Calculated properties

With LAK on r²SCAN geometries, we obtain for an In atom (bonded to 6 O; 3.94 Å from the defect) at an O vacancy (charge 0; the missing O was bonded to 2 In and 2 Zn; nearest metals Zn at 1.5 Å, In at 1.9 Å, In at 2.0 Å, Zn at 2.9 Å and Zn at 3.5 Å) in In-Ga-Zn oxide (amorphous, 5:1:3 metal atomic ratio) (remark: such values missed their lab check, which had only other elements; a learned potential made the glass; the structure isn't a minimum in HSE06) a ¹¹⁵In NQCC (C_Q) of -148 MHz.
Calculations on an In atom (bonded to 5 O; 2.84 Å from the defect) at an O vacancy (charge 0; the missing O was bonded to 2 In, 1 Ga and 1 Zn; nearest metals In at 1.9 Å, Ga at 2.2 Å, Zn at 2.4 Å, In at 2.8 Å and Ga at 3.5 Å) in In-Ga-Zn oxide (amorphous, 2:3:1 metal atomic ratio) with LAK on r²SCAN geometries (remark: such values missed their lab check, which had only other elements; a learned potential made the glass) yield a ¹¹⁵In NQCC (C_Q) of 184 MHz.
With LAK on r²SCAN geometries, we obtain for an In atom (bonded to 5 O; 3.99 Å from the defect) at interstitial H (charge +1; as a hydroxyl; nearest metals Zn at 2.3 Å, Zn at 2.5 Å, Zn at 2.5 Å, Zn at 2.6 Å and Ga at 2.8 Å) in In-Ga-Zn oxide (amorphous, 2:1:3 metal atomic ratio) (remark: such values missed their lab check, which had only other elements; a learned potential made the glass) a ¹¹⁵In NQCC (C_Q) of 203 MHz.
With LAK on r²SCAN geometries, we obtain for an In atom (with a share of the trapped electrons; neighbours O at 2.21, 2.29, 2.35, 2.39 and 2.44 Å; nearest metal In at 3.02 Å; 3.25 Å from the defect) at an O vacancy holding one H (charge -1; as H on metal; the missing O was bonded to 2 In, 1 Ga and 1 Zn; nearest metals Zn at 1.8 Å, Ga at 2.0 Å, In at 2.2 Å, In at 2.6 Å and In at 3.3 Å) in In-Ga-Zn oxide (amorphous, 3:2:1 metal atomic ratio) (remark: such values missed their lab check, which had only other elements; a learned potential made the glass; it may ionize in a larger cell; metals trap two of the electrons, and in HSE06 such forms are almost never as stable as charge +1; includes a lasting rearrangement of the glass) a ¹¹⁵In NQCC (C_Q) of -247 MHz and an electric-field-gradient (EFG) asymmetry η of 0.74.